{"formula": "the intermediate in the aqueous oxidation of the Si-Ge bond of SiH2(GeH3)-GeH3 (a cluster model of SiGe) by HO2⁻", "case": "3 further explicit waters, etchant at 1 mol/L, multistep oxidation; at this point: adduct", "xc": "ωB97M-V/SMD//B3LYP-D4", "Si–Ge(leaving group) Wiberg bond index": 0.91, "IAO partial charge of the central Si [e]": 0.61, "IAO atomic charge on the departing Ge atom [e]": 0.15, "bond order (Wiberg) of the new Si–O linkage": 0.42}
{"formula": "isolated neutral Li–Ta diatomic system", "case": "collision: head-on, energy: CM frame, electronic state: lowest found", "xc": "scalar-relativistic PBE0", "remark": "not checked against measurements", "turning-point distance for a collision energy of 300 eV [angstrom]": 0.531, "turning-point distance for a collision energy of 1000 eV [angstrom]": 0.347, "turning-point distance for a collision energy of 3000 eV [angstrom]": 0.2182}
{"formula": "gas-phase ion-pair formation e⁻ + ZnMe(NiPr2) → ZnMe⁻ + NiPr2⁺ (rearranged) + e⁻", "xc": "ωB97M-V//ωB97X-D3(BJ)", "remark": "not checked against measurements", "reaction threshold energy from thermochemistry at 0 K [eV]": 7.39}
{"formula": "W(110) with adsorbed AlBr3", "xc": "rev-vdW-DF2", "remark": "this method missed its lab check; a pose with a barely broken bond is lower; some starts fell apart, so it may be short-lived", "adsorption energy, with more negative values meaning stronger binding [eV]": -2.77, "energy of formation from Al(s), HBr(g) and H2(g) [eV]": -5.76}
{"formula": "amorphous multicomponent oxide with In, Ga and Zn cations in a mole ratio of 2:2:1", "case": "O atom (neighbours Ga at 1.96 Å (which has 4 O), Zn at 2.01 Å (4 O), Zn at 2.09 Å (4 O), In at 2.14 Å (5 O)), pristine structure from quench run 5", "xc": "LAK ΔSCF on r2SCAN geometries", "remark": "not checked against measurements; a learned potential made the glass", "O 1s binding energy relative to the average for oxygen in the defect-free film [eV]": 0.76}
{"formula": "Si2H6 adsorbed on Ru(0001), with a full layer of H in fcc hollows", "case": "coverage 0.99 per nm², intact", "xc": "vdW-DF2", "remark": "not checked against measurements", "Ead (negative values indicate attraction to the surface) [eV]": -0.28}
{"formula": "gaseous B(NH2)2", "case": "name: diamidoboron", "xc": "ωB97M-V//ωB97X-D3(BJ)", "remark": "not checked against measurements", "ionization energy without geometry relaxation [eV]": 7.61, "adiabatic ionisation energy [eV]": 5.65, "adiabatic EA [eV]": 0.06, "vertical detachment energy (VDE) of the anion [eV]": 0.25}
{"formula": "β-Si3N4(0001) with 6.0 NH2 and 6.0 NH per nm²", "case": "reaction N-AlCl2* + NH3 → N-AlCl(NH2)* + HCl (co-reactant's ligand exchange; following N-H* + AlCl3 → N-AlCl2* + HCl; the grafted Al is bonded to one N and two NH2 of the surface), 1.50 nm² cell", "xc": "transition-state theory on r2SCAN+rVV10", "remark": "this method missed its lab check on barriers; the products lie above the transition state", "log10 of the gas-surface reaction rate in s⁻¹ per free site at a reactant gas pressure of 1 Torr and 100 °C": -3.0, "log10 of the gas-surface reaction rate in s⁻¹ per free site at a reactant gas pressure of 1 Torr and 200 °C": -1.8, "log10 of the gas-surface reaction rate in s⁻¹ per free site at a reactant gas pressure of 1 Torr and 300 °C": -1.1, "log10 of the gas-surface reaction rate in s⁻¹ per free site at a reactant gas pressure of 1 Torr and 400 °C": -0.5, "log10[k(100 °C)/s⁻¹], starting from an intermediate": 1.8, "log10[k(200 °C)/s⁻¹], starting from an intermediate": 4.1}